DFT results

## V_O–H complex near the a-Al2O3/β-Ga2O3(-201) interface, in the amorphous Al2O3, 3.1 Å away from interface 1
TASK results
remark: one site in one model; the passivant doesn't stay bonded at the defect; includes a wider rearrangement of the stack; its depth differs with its charge; the same calculation in HSE06 missed its lab check
Fermi-level position of the +3/+1 charge-state crossover above the β-Ga2O3 VBM: 2.50 eV

## O monovacancy close to the am-SiO2/beta-Ga2O3(010) heterointerface, at a depth of 1.5 Å in amorphous SiO2 from interface 1, 2-fold coordinated by Si
TASK results
remark: one site in one model; a metastable level in HSE06; includes a wider rearrangement of the stack; the same calculation in HSE06 missed its lab check
Fermi-level position of the +2/+1 charge-state crossover above the β-Ga2O3 VBM: 2.27 eV